Relaxed structures from a DFT study of Co(acac)2 adsorbed on Co/Si-terminated CoSi(100) precovered with 10.2 H per nm²

They can include metastable forms and reference structures, such as a clean host or a free molecule. Learned potentials proposed many of the starting structures, and made any amorphous part.

A slab (C10Co65H30O4Si64), relaxed in rev-vdW-DF2 with the first 64 atoms held:
173
Lattice="12.4992 0 0 0 12.4992 0 0 0 25" pbc="T T F"
Co 0 2.219 6
Co 6.25 2.219 6
Co 3.125 5.344 6
Co 9.374 5.344 6
Co 0 8.469 6
Co 6.25 8.469 6
Co 3.125 11.594 6
Co 9.374 11.594 6
Si 0.983 0 6.055
Si 7.232 0 6.055
Si 4.107 3.125 6.055
Si 10.357 3.125 6.055
Si 0.983 6.25 6.055
Si 7.232 6.25 6.055
Si 4.107 9.374 6.055
Si 10.357 9.374 6.055
Si 4.687 0.58 6.874
Si 10.937 0.58 6.874
Co 2.468 1.562 6.929
Co 8.718 1.562 6.929
Si 1.562 3.704 6.874
Si 7.812 3.704 6.874
Co 5.593 4.687 6.929
Co 11.842 4.687 6.929
Si 4.687 6.829 6.874
Si 10.937 6.829 6.874
Co 2.468 7.812 6.929
Co 8.718 7.812 6.929
Si 1.562 9.954 6.874
Si 7.812 9.954 6.874
Co 5.593 10.937 6.929
Co 11.842 10.937 6.929
Co 4.687 2.468 8.21
Co 10.937 2.468 8.21
Co 1.562 5.593 8.21
Co 7.812 5.593 8.21
Co 4.687 8.718 8.21
Co 10.937 8.718 8.21
Co 1.562 11.842 8.21
Co 7.812 11.842 8.21
Si 0.58 1.562 8.264
Si 6.829 1.562 8.264
Si 3.704 4.687 8.264
Si 9.954 4.687 8.264
Si 0.58 7.812 8.264
Si 6.829 7.812 8.264
Si 3.704 10.937 8.264
Si 9.954 10.937 8.264
Co 5.344 0 9.139
Co 11.594 0 9.139
Si 3.125 0.983 9.084
Si 9.374 0.983 9.084
Co 2.219 3.125 9.139
Co 8.469 3.125 9.139
Si 0 4.107 9.084
Si 6.25 4.107 9.084
Co 5.344 6.25 9.139
Co 11.594 6.25 9.139
Si 3.125 7.232 9.084
Si 9.374 7.232 9.084
Co 2.219 9.374 9.139
Co 8.469 9.374 9.139
Si 0 10.357 9.084
Si 6.25 10.357 9.084
Co 6.26 2.216 10.44
Co 12.498 2.214 10.439
Co 3.12 5.337 10.424
Co 9.377 5.332 10.423
Co 6.245 8.467 10.423
Co 12.496 8.457 10.417
Co 3.136 11.589 10.416
Co 9.395 11.598 10.421
Si 0.982 0 10.466
Si 7.246 0.014 10.49
Si 4.115 3.113 10.475
Si 10.364 3.123 10.507
Si 7.234 6.249 10.46
Si 0.986 6.258 10.496
Si 4.114 9.378 10.494
Si 10.351 9.389 10.469
Si 4.709 0.578 11.278
Si 10.936 0.559 11.347
Co 2.484 1.551 11.337
Si 1.557 3.679 11.304
Si 7.836 3.674 11.32
Co 5.604 4.679 11.325
Si 4.688 6.831 11.285
Si 10.939 6.822 11.277
Co 8.716 7.803 11.319
Si 1.564 9.931 11.271
Si 7.814 9.94 11.289
Co 11.834 10.933 11.323
Co 8.75 1.552 11.373
Co 11.867 4.685 11.394
Co 2.49 7.811 11.373
Co 5.598 10.934 11.365
Co 4.694 2.469 12.638
Co 7.806 5.616 12.578
Co 10.916 8.729 12.569
Co 1.569 11.807 12.563
Co 7.849 11.824 12.578
Co 11.006 2.464 12.688
Si 3.722 4.659 12.678
Co 1.63 5.583 12.656
Co 4.763 8.707 12.675
Si 0.589 1.435 12.76
Si 9.914 4.676 12.755
Si 6.846 7.726 12.761
Si 0.536 7.808 12.771
Si 3.678 10.886 12.766
Si 6.864 1.512 12.871
Si 9.953 10.909 12.858
Si 3.159 0.799 13.432
Si 6.332 4.027 13.441
Si 9.428 7.144 13.446
Si 0.056 10.247 13.416
Co 2.222 2.983 13.529
Co 8.432 3.08 13.548
Si 0.077 4.078 13.546
Co 5.263 6.131 13.513
Co 11.544 6.231 13.51
Si 3.178 7.198 13.54
Co 2.18 9.323 13.51
Co 8.401 9.271 13.525
Si 6.32 10.329 13.523
Co 5.291 12.445 13.485
Si 9.446 0.91 13.571
Co 11.614 12.329 13.566
H 3.867 3.193 13.93
H 11.389 2.962 14.136
H 1.993 6.071 14.132
H 5.134 9.194 14.141
H 2.453 1.808 14.619
H 5.579 5.049 14.633
H 5.272 0.824 14.666
H 1.414 3.575 14.709
H 11.823 5.127 14.668
H 4.44 6.62 14.724
H 11.649 7.073 14.732
H 2.418 8.247 14.678
H 8.8 8.201 14.652
H 7.626 9.822 14.727
H 2.34 10.178 14.72
H 5.583 11.393 14.661
H 7.853 5.944 15.529
O 8.777 3.32 15.653
C 11.614 12.159 15.73
Co 9.012 1.452 15.787
H 10.986 9.474 15.863
H 0 11.55 15.943
C 11.766 1.038 16.11
O 10.808 1.872 16.121
C 10.372 11.526 16.117
O 9.268 12.141 16.212
H 1.415 0.927 16.306
O 7.229 1.132 16.272
C 7.861 3.976 16.331
C 8.122 5.439 16.477
H 4.271 1.943 16.649
H 0.719 2.566 16.565
H 9.383 9.696 16.637
C 10.401 10.093 16.561
C 0.565 1.49 16.711
C 6.42 2.008 16.732
H 9.193 5.616 16.652
C 6.709 3.388 16.831
H 5.048 0.412 17.16
C 5.093 1.504 17.237
H 5.984 4.028 17.335
H 7.521 5.88 17.282
H 10.892 10.037 17.547
H 0.514 1.294 17.797
H 4.947 1.811 18.285

A slab (C10Co65H30O4Si64), relaxed in rev-vdW-DF2 with the first 64 atoms held:
173
Lattice="12.4992 0 0 0 12.4992 0 0 0 25" pbc="T T F"
Co 0 2.219 6
Co 6.25 2.219 6
Co 3.125 5.344 6
Co 9.374 5.344 6
Co 0 8.469 6
Co 6.25 8.469 6
Co 3.125 11.594 6
Co 9.374 11.594 6
Si 0.983 0 6.055
Si 7.232 0 6.055
Si 4.107 3.125 6.055
Si 10.357 3.125 6.055
Si 0.983 6.25 6.055
Si 7.232 6.25 6.055
Si 4.107 9.374 6.055
Si 10.357 9.374 6.055
Si 4.687 0.58 6.874
Si 10.937 0.58 6.874
Co 2.468 1.562 6.929
Co 8.718 1.562 6.929
Si 1.562 3.704 6.874
Si 7.812 3.704 6.874
Co 5.593 4.687 6.929
Co 11.842 4.687 6.929
Si 4.687 6.829 6.874
Si 10.937 6.829 6.874
Co 2.468 7.812 6.929
Co 8.718 7.812 6.929
Si 1.562 9.954 6.874
Si 7.812 9.954 6.874
Co 5.593 10.937 6.929
Co 11.842 10.937 6.929
Co 4.687 2.468 8.21
Co 10.937 2.468 8.21
Co 1.562 5.593 8.21
Co 7.812 5.593 8.21
Co 4.687 8.718 8.21
Co 10.937 8.718 8.21
Co 1.562 11.842 8.21
Co 7.812 11.842 8.21
Si 0.58 1.562 8.264
Si 6.829 1.562 8.264
Si 3.704 4.687 8.264
Si 9.954 4.687 8.264
Si 0.58 7.812 8.264
Si 6.829 7.812 8.264
Si 3.704 10.937 8.264
Si 9.954 10.937 8.264
Co 5.344 0 9.139
Co 11.594 0 9.139
Si 3.125 0.983 9.084
Si 9.374 0.983 9.084
Co 2.219 3.125 9.139
Co 8.469 3.125 9.139
Si 0 4.107 9.084
Si 6.25 4.107 9.084
Co 5.344 6.25 9.139
Co 11.594 6.25 9.139
Si 3.125 7.232 9.084
Si 9.374 7.232 9.084
Co 2.219 9.374 9.139
Co 8.469 9.374 9.139
Si 0 10.357 9.084
Si 6.25 10.357 9.084
Co 6.26 2.216 10.44
Co 12.498 2.214 10.438
Co 3.12 5.337 10.424
Co 9.377 5.332 10.423
Co 6.245 8.467 10.423
Co 12.495 8.457 10.417
Co 3.136 11.589 10.416
Co 9.395 11.598 10.421
Si 0.982 0 10.466
Si 7.246 0.014 10.49
Si 4.115 3.113 10.475
Si 10.364 3.123 10.507
Si 7.234 6.249 10.46
Si 0.986 6.258 10.496
Si 4.114 9.378 10.494
Si 10.351 9.388 10.469
Si 4.709 0.578 11.278
Si 10.936 0.558 11.347
Co 2.484 1.551 11.336
Si 1.557 3.679 11.304
Si 7.837 3.674 11.32
Co 5.604 4.679 11.325
Si 4.688 6.831 11.285
Si 10.939 6.822 11.277
Co 8.716 7.804 11.319
Si 1.564 9.93 11.271
Si 7.814 9.94 11.289
Co 11.834 10.933 11.323
Co 8.75 1.552 11.373
Co 11.867 4.685 11.394
Co 2.491 7.811 11.373
Co 5.598 10.934 11.366
Co 4.693 2.469 12.637
Co 7.806 5.616 12.578
Co 10.916 8.729 12.569
Co 1.569 11.807 12.563
Co 7.849 11.823 12.578
Co 11.006 2.464 12.687
Si 3.722 4.658 12.678
Co 1.63 5.583 12.656
Co 4.763 8.707 12.675
Si 0.589 1.435 12.759
Si 9.914 4.676 12.755
Si 6.846 7.726 12.761
Si 0.537 7.808 12.77
Si 3.678 10.886 12.766
Si 6.864 1.512 12.87
Si 9.953 10.909 12.858
Si 3.159 0.799 13.431
Si 6.331 4.027 13.44
Si 9.429 7.145 13.445
Si 0.056 10.247 13.416
Co 2.221 2.983 13.529
Co 8.432 3.08 13.548
Si 0.077 4.078 13.546
Co 5.262 6.131 13.513
Co 11.544 6.231 13.51
Si 3.178 7.199 13.54
Co 2.18 9.323 13.51
Co 8.401 9.271 13.525
Si 6.32 10.329 13.523
Co 5.291 12.445 13.485
Si 9.446 0.91 13.571
Co 11.615 12.329 13.565
H 3.866 3.194 13.93
H 11.389 2.962 14.136
H 1.993 6.071 14.132
H 5.134 9.194 14.141
H 2.453 1.807 14.619
H 5.582 5.05 14.634
H 5.264 0.827 14.665
H 1.415 3.574 14.709
H 11.823 5.126 14.668
H 4.44 6.62 14.724
H 11.648 7.072 14.733
H 2.418 8.247 14.678
H 8.8 8.201 14.652
H 7.627 9.822 14.728
H 2.339 10.178 14.721
H 5.585 11.394 14.661
H 7.868 5.937 15.515
O 8.774 3.318 15.651
C 11.618 12.163 15.729
Co 9.012 1.451 15.787
H 10.997 9.476 15.865
H 0.004 11.555 15.942
C 11.767 1.041 16.11
O 10.807 1.874 16.12
C 10.377 11.527 16.116
O 9.271 12.14 16.211
H 1.415 0.932 16.309
O 7.228 1.126 16.267
C 7.854 3.973 16.327
C 8.112 5.437 16.472
H 0.719 2.571 16.562
H 9.391 9.695 16.634
C 10.408 10.094 16.561
C 0.565 1.496 16.711
H 4.266 1.974 16.692
C 6.418 2 16.728
H 9.179 5.613 16.674
C 6.704 3.382 16.827
H 5.029 0.407 17.113
C 5.094 1.494 17.238
H 5.977 4.019 17.331
H 7.492 5.883 17.26
H 10.897 10.039 17.548
H 0.513 1.303 17.797
H 4.979 1.752 18.302

A slab (C10Co65H30O4Si64), relaxed in rev-vdW-DF2 with the first 64 atoms held:
173
Lattice="12.4992 0 0 0 12.4992 0 0 0 25" pbc="T T F"
Co 0 2.219 6
Co 6.25 2.219 6
Co 3.125 5.344 6
Co 9.374 5.344 6
Co 0 8.469 6
Co 6.25 8.469 6
Co 3.125 11.594 6
Co 9.374 11.594 6
Si 0.983 0 6.055
Si 7.232 0 6.055
Si 4.107 3.125 6.055
Si 10.357 3.125 6.055
Si 0.983 6.25 6.055
Si 7.232 6.25 6.055
Si 4.107 9.374 6.055
Si 10.357 9.374 6.055
Si 4.687 0.58 6.874
Si 10.937 0.58 6.874
Co 2.468 1.562 6.929
Co 8.718 1.562 6.929
Si 1.562 3.704 6.874
Si 7.812 3.704 6.874
Co 5.593 4.687 6.929
Co 11.842 4.687 6.929
Si 4.687 6.829 6.874
Si 10.937 6.829 6.874
Co 2.468 7.812 6.929
Co 8.718 7.812 6.929
Si 1.562 9.954 6.874
Si 7.812 9.954 6.874
Co 5.593 10.937 6.929
Co 11.842 10.937 6.929
Co 4.687 2.468 8.21
Co 10.937 2.468 8.21
Co 1.562 5.593 8.21
Co 7.812 5.593 8.21
Co 4.687 8.718 8.21
Co 10.937 8.718 8.21
Co 1.562 11.842 8.21
Co 7.812 11.842 8.21
Si 0.58 1.562 8.264
Si 6.829 1.562 8.264
Si 3.704 4.687 8.264
Si 9.954 4.687 8.264
Si 0.58 7.812 8.264
Si 6.829 7.812 8.264
Si 3.704 10.937 8.264
Si 9.954 10.937 8.264
Co 5.344 0 9.139
Co 11.594 0 9.139
Si 3.125 0.983 9.084
Si 9.374 0.983 9.084
Co 2.219 3.125 9.139
Co 8.469 3.125 9.139
Si 0 4.107 9.084
Si 6.25 4.107 9.084
Co 5.344 6.25 9.139
Co 11.594 6.25 9.139
Si 3.125 7.232 9.084
Si 9.374 7.232 9.084
Co 2.219 9.374 9.139
Co 8.469 9.374 9.139
Si 0 10.357 9.084
Si 6.25 10.357 9.084
Co 0.003 2.226 10.42
Co 6.28 2.218 10.423
Co 3.126 5.342 10.429
Co 9.364 5.326 10.434
Co 0.008 8.461 10.421
Co 6.247 8.452 10.412
Co 3.122 11.587 10.436
Co 9.4 11.595 10.424
Si 0.981 0.014 10.477
Si 7.246 0.002 10.484
Si 4.118 3.115 10.466
Si 10.357 3.127 10.49
Si 7.236 6.235 10.478
Si 0.991 6.265 10.497
Si 4.109 9.375 10.494
Si 10.357 9.389 10.47
Si 4.713 0.549 11.278
Si 10.939 0.562 11.331
Si 1.565 3.712 11.283
Si 7.833 3.686 11.329
Co 5.607 4.685 11.334
Si 4.683 6.814 11.287
Si 10.939 6.814 11.276
Co 8.736 7.799 11.323
Si 7.818 9.946 11.277
Si 1.562 9.955 11.289
Co 5.609 10.897 11.34
Co 11.837 10.948 11.33
Co 2.455 1.571 11.359
Co 8.731 1.556 11.367
Co 11.85 4.694 11.376
Co 2.481 7.831 11.407
Co 4.728 2.437 12.562
Co 10.951 2.461 12.601
Co 10.94 8.716 12.576
Co 1.558 11.847 12.61
Co 7.856 11.819 12.58
Si 3.736 4.576 12.748
Co 1.627 5.58 12.664
Co 7.793 5.62 12.656
Si 0.546 7.762 12.749
Si 6.851 7.806 12.677
Co 4.762 8.684 12.653
Si 6.852 1.488 12.824
Si 0.543 1.586 12.754
Si 9.927 4.633 12.79
Si 3.678 10.94 12.802
Si 9.965 10.913 12.88
Si 6.277 3.94 13.431
Si 12.496 10.222 13.405
Co 5.307 12.406 13.445
Si 3.232 0.919 13.458
Si 9.447 0.917 13.537
Co 2.205 3.061 13.512
Si 0.051 4.033 13.503
Co 5.31 6.121 13.546
Co 11.542 6.203 13.538
Si 9.451 7.146 13.451
Si 3.218 7.151 13.531
Co 8.398 9.272 13.505
Co 8.419 3.074 13.569
Co 2.185 9.34 13.599
Si 6.313 10.335 13.552
Co 11.667 12.358 13.607
H 6.941 6.342 13.926
H 0.802 12.456 13.943
H 2.004 6.079 14.133
H 5.165 9.18 14.127
H 3.047 10.285 14.444
H 2.424 1.958 14.618
H 5.406 4.992 14.619
H 8.768 8.181 14.635
H 11.846 5.09 14.672
H 2.543 8.185 14.682
H 1.191 9.715 14.708
H 7.675 9.849 14.722
H 5.579 11.342 14.691
H 2.449 3.786 14.789
H 4.749 6.697 14.822
H 11.519 6.967 14.813
O 8.69 3.346 15.639
Co 8.944 1.478 15.725
H 8.173 5.943 15.709
C 11.557 12.211 15.771
H 10.865 9.511 15.858
H 12.439 11.613 16.024
H 4.553 0.834 16.07
O 7.13 1.125 16.066
C 11.697 1.11 16.076
O 10.729 1.933 16.058
C 10.314 11.574 16.136
O 9.201 12.181 16.183
H 1.342 0.982 16.327
H 0.685 2.652 16.301
C 7.757 3.954 16.34
C 6.29 1.973 16.529
C 0.498 1.62 16.622
C 10.337 10.144 16.59
C 6.574 3.344 16.732
C 8.06 5.382 16.652
H 9.316 9.77 16.72
C 4.953 1.414 16.918
H 4.242 2.2 17.199
H 5.828 3.952 17.243
H 9.026 5.446 17.177
H 7.271 5.849 17.253
H 10.883 10.075 17.545
H 0.426 1.608 17.723
H 5.08 0.711 17.757

A slab (C10Co65H30O4Si64, net moment 1.1 μB), relaxed in rev-vdW-DF2 with the first 64 atoms held:
173
Lattice="12.4992 0 0 0 12.4992 0 0 0 25" pbc="T T F"
Co 0 2.219 6
Co 6.25 2.219 6
Co 3.125 5.344 6
Co 9.374 5.344 6
Co 0 8.469 6
Co 6.25 8.469 6
Co 3.125 11.594 6
Co 9.374 11.594 6
Si 0.983 0 6.055
Si 7.232 0 6.055
Si 4.107 3.125 6.055
Si 10.357 3.125 6.055
Si 0.983 6.25 6.055
Si 7.232 6.25 6.055
Si 4.107 9.374 6.055
Si 10.357 9.374 6.055
Si 4.687 0.58 6.874
Si 10.937 0.58 6.874
Co 2.468 1.562 6.929
Co 8.718 1.562 6.929
Si 1.562 3.704 6.874
Si 7.812 3.704 6.874
Co 5.593 4.687 6.929
Co 11.842 4.687 6.929
Si 4.687 6.829 6.874
Si 10.937 6.829 6.874
Co 2.468 7.812 6.929
Co 8.718 7.812 6.929
Si 1.562 9.954 6.874
Si 7.812 9.954 6.874
Co 5.593 10.937 6.929
Co 11.842 10.937 6.929
Co 4.687 2.468 8.21
Co 10.937 2.468 8.21
Co 1.562 5.593 8.21
Co 7.812 5.593 8.21
Co 4.687 8.718 8.21
Co 10.937 8.718 8.21
Co 1.562 11.842 8.21
Co 7.812 11.842 8.21
Si 0.58 1.562 8.264
Si 6.829 1.562 8.264
Si 3.704 4.687 8.264
Si 9.954 4.687 8.264
Si 0.58 7.812 8.264
Si 6.829 7.812 8.264
Si 3.704 10.937 8.264
Si 9.954 10.937 8.264
Co 5.344 0 9.139
Co 11.594 0 9.139
Si 3.125 0.983 9.084
Si 9.374 0.983 9.084
Co 2.219 3.125 9.139
Co 8.469 3.125 9.139
Si 0 4.107 9.084
Si 6.25 4.107 9.084
Co 5.344 6.25 9.139
Co 11.594 6.25 9.139
Si 3.125 7.232 9.084
Si 9.374 7.232 9.084
Co 2.219 9.374 9.139
Co 8.469 9.374 9.139
Si 0 10.357 9.084
Si 6.25 10.357 9.084
Co 0.01 2.222 10.418
Co 6.261 2.222 10.421
Co 3.136 5.344 10.419
Co 9.385 5.346 10.42
Co 0.008 8.47 10.419
Co 6.261 8.47 10.42
Co 3.136 11.595 10.419
Co 9.384 11.596 10.42
Si 0.986 0.005 10.488
Si 7.235 0.006 10.491
Si 4.11 3.127 10.493
Si 10.36 3.13 10.49
Si 0.986 6.253 10.487
Si 7.235 6.255 10.491
Si 4.111 9.379 10.489
Si 10.359 9.38 10.491
Si 4.695 0.567 11.29
Si 10.945 0.568 11.288
Si 1.573 3.691 11.287
Si 7.822 3.692 11.292
Si 4.696 6.817 11.29
Si 10.945 6.818 11.29
Si 1.57 9.943 11.286
Si 7.821 9.942 11.292
Co 2.468 1.557 11.363
Co 8.714 1.563 11.367
Co 5.59 4.687 11.367
Co 11.838 4.688 11.364
Co 2.467 7.808 11.357
Co 8.714 7.812 11.366
Co 5.593 10.934 11.36
Co 11.839 10.935 11.362
Co 4.716 2.442 12.597
Co 10.967 2.448 12.591
Co 1.592 5.576 12.589
Co 7.841 5.572 12.594
Co 4.718 8.696 12.59
Co 10.966 8.697 12.593
Co 1.591 11.826 12.587
Co 7.842 11.823 12.594
Si 0.579 1.506 12.837
Si 6.829 1.505 12.845
Si 3.704 4.635 12.838
Si 9.954 4.631 12.843
Si 0.579 7.758 12.829
Si 6.828 7.755 12.84
Si 3.706 10.886 12.841
Si 9.954 10.879 12.847
Si 3.196 0.883 13.498
Si 9.452 0.891 13.479
Co 8.461 3.046 13.547
Co 2.211 3.053 13.519
Si 0.076 4.014 13.469
Si 6.324 4.014 13.475
Co 5.331 6.171 13.545
Co 11.585 6.171 13.543
Si 3.193 7.148 13.48
Si 9.448 7.141 13.478
Co 2.213 9.309 13.509
Co 8.457 9.295 13.546
Si 0.074 10.27 13.479
Si 6.323 10.268 13.478
Co 5.332 12.413 13.534
Co 11.583 12.417 13.534
H 2.414 1.931 14.636
H 8.691 1.948 14.672
H 2.371 3.865 14.748
H 5.56 5.077 14.667
H 11.819 5.078 14.665
H 2.441 8.207 14.651
H 8.689 8.199 14.672
H 2.425 10.194 14.681
H 5.569 11.351 14.677
H 11.842 11.363 14.679
H 5.355 0.646 14.822
H 11.696 0.644 14.819
H 8.589 3.83 14.803
H 5.461 6.942 14.806
H 11.699 6.942 14.805
H 8.582 10.08 14.8
H 5.226 8.922 16.112
H 11.54 2.69 16.188
H 5.149 2.967 16.28
H 11.95 8.817 16.254
O 0.834 0.918 16.999
O 3.523 1.064 17.035
O 0.966 10.927 17.025
O 3.661 11.07 17.006
Co 2.247 12.244 16.97
C 0.881 2.196 17.154
C 3.332 2.33 17.19
C 12.043 2.879 17.151
C 4.588 3.153 17.21
C 4.934 9.093 17.164
C 1.157 9.666 17.223
C 3.606 9.796 17.19
C 2.069 2.925 17.289
H 12.131 3.962 17.304
H 4.378 4.227 17.296
C 12.402 8.84 17.262
C 2.417 9.074 17.349
H 2.009 4.006 17.412
H 2.476 7.998 17.511
H 0.099 7.808 17.575
H 5.707 9.72 17.626
H 4.89 8.115 17.66
H 11.4 2.447 17.933
H 11.666 9.304 17.934
H 5.232 2.835 18.043

A slab (C10Co65H30O4Si64, net moment 1.1 μB), relaxed in rev-vdW-DF2 with the first 64 atoms held:
173
Lattice="12.4992 0 0 0 12.4992 0 0 0 32.5" pbc="T T F"
Co 0 2.219 6
Co 6.25 2.219 6
Co 3.125 5.344 6
Co 9.374 5.344 6
Co 0 8.469 6
Co 6.25 8.469 6
Co 3.125 11.594 6
Co 9.374 11.594 6
Si 0.983 0 6.055
Si 7.232 0 6.055
Si 4.107 3.125 6.055
Si 10.357 3.125 6.055
Si 0.983 6.25 6.055
Si 7.232 6.25 6.055
Si 4.107 9.374 6.055
Si 10.357 9.374 6.055
Si 4.687 0.58 6.874
Si 10.937 0.58 6.874
Co 2.468 1.562 6.929
Co 8.718 1.562 6.929
Si 1.562 3.704 6.874
Si 7.812 3.704 6.874
Co 5.593 4.687 6.929
Co 11.842 4.687 6.929
Si 4.687 6.829 6.874
Si 10.937 6.829 6.874
Co 2.468 7.812 6.929
Co 8.718 7.812 6.929
Si 1.562 9.954 6.874
Si 7.812 9.954 6.874
Co 5.593 10.937 6.929
Co 11.842 10.937 6.929
Co 4.687 2.468 8.21
Co 10.937 2.468 8.21
Co 1.562 5.593 8.21
Co 7.812 5.593 8.21
Co 4.687 8.718 8.21
Co 10.937 8.718 8.21
Co 1.562 11.842 8.21
Co 7.812 11.842 8.21
Si 0.58 1.562 8.264
Si 6.829 1.562 8.264
Si 3.704 4.687 8.264
Si 9.954 4.687 8.264
Si 0.58 7.812 8.264
Si 6.829 7.812 8.264
Si 3.704 10.937 8.264
Si 9.954 10.937 8.264
Co 5.344 0 9.139
Co 11.594 0 9.139
Si 3.125 0.983 9.084
Si 9.374 0.983 9.084
Co 2.219 3.125 9.139
Co 8.469 3.125 9.139
Si 0 4.107 9.084
Si 6.25 4.107 9.084
Co 5.344 6.25 9.139
Co 11.594 6.25 9.139
Si 3.125 7.232 9.084
Si 9.374 7.232 9.084
Co 2.219 9.374 9.139
Co 8.469 9.374 9.139
Si 0 10.357 9.084
Si 6.25 10.357 9.084
Co 0.01 2.221 10.421
Co 6.26 2.221 10.42
Co 3.136 5.346 10.42
Co 9.385 5.346 10.421
Co 0.011 8.471 10.42
Co 6.26 8.47 10.42
Co 3.135 11.595 10.42
Co 9.385 11.596 10.42
Si 0.986 0.005 10.49
Si 7.235 0.005 10.489
Si 4.111 3.13 10.49
Si 10.36 3.129 10.49
Si 0.986 6.255 10.489
Si 7.235 6.255 10.49
Si 4.111 9.379 10.49
Si 10.36 9.38 10.49
Si 4.696 0.567 11.29
Si 10.946 0.567 11.291
Si 1.572 3.692 11.289
Si 7.821 3.691 11.289
Si 4.697 6.817 11.291
Si 10.946 6.817 11.29
Si 1.572 9.941 11.29
Si 7.821 9.942 11.29
Co 2.465 1.562 11.365
Co 8.715 1.561 11.365
Co 5.59 4.687 11.365
Co 11.839 4.688 11.364
Co 2.466 7.811 11.365
Co 8.715 7.812 11.365
Co 5.59 10.936 11.364
Co 11.84 10.936 11.365
Co 4.716 2.447 12.592
Co 10.964 2.448 12.593
Co 1.592 5.573 12.591
Co 7.842 5.571 12.592
Co 4.717 8.697 12.592
Co 10.966 8.698 12.592
Co 1.591 11.821 12.592
Co 7.841 11.822 12.591
Si 0.578 1.505 12.84
Si 6.827 1.504 12.84
Si 3.703 4.631 12.84
Si 9.952 4.629 12.837
Si 0.578 7.756 12.841
Si 6.828 7.755 12.842
Si 3.703 10.88 12.841
Si 9.952 10.88 12.841
Si 3.199 0.891 13.478
Si 9.448 0.889 13.479
Co 2.208 3.046 13.54
Co 8.453 3.043 13.54
Si 0.074 4.014 13.471
Si 6.323 4.014 13.476
Co 5.334 6.17 13.543
Co 11.581 6.173 13.542
Si 3.199 7.14 13.479
Si 9.447 7.142 13.477
Co 2.208 9.295 13.54
Co 8.457 9.296 13.54
Si 0.075 10.265 13.478
Si 6.323 10.265 13.478
Co 5.332 12.419 13.54
Co 11.583 12.42 13.541
H 2.443 1.953 14.669
H 8.698 1.955 14.67
H 5.569 5.073 14.669
H 11.835 5.082 14.666
H 2.445 8.204 14.668
H 8.695 8.206 14.67
H 5.57 11.329 14.668
H 11.815 11.324 14.667
H 5.444 0.699 14.797
H 11.698 0.703 14.796
H 2.331 3.83 14.795
H 8.515 3.802 14.81
H 5.456 6.955 14.796
H 11.699 6.957 14.797
H 2.323 10.075 14.796
H 8.569 10.077 14.796
H 8.482 5.853 16.306
H 10.375 4.443 16.42
H 12.441 3.222 16.5
H 11.926 1.592 17.005
H 7.071 5.186 17.178
C 8.083 5.603 17.297
C 12.145 2.611 17.363
C 10.111 4.105 17.421
H 7.984 6.521 17.894
C 8.956 4.616 18.02
H 0.484 2.539 18.069
C 10.935 3.17 18.057
O 10.72 2.702 19.239
O 8.55 4.295 19.202
Co 9.336 3.118 20.37
O 10.115 1.928 21.53
O 7.946 3.528 21.496
C 9.69 1.579 22.694
C 7.718 3.039 22.666
H 5.611 3.394 22.696
H 10.57 12.132 22.794
C 8.532 2.089 23.293
C 6.485 3.571 23.339
C 10.54 0.555 23.393
H 11.574 0.923 23.465
H 6.574 4.66 23.465
H 8.254 1.732 24.283
H 6.317 3.106 24.318
H 10.164 0.323 24.395
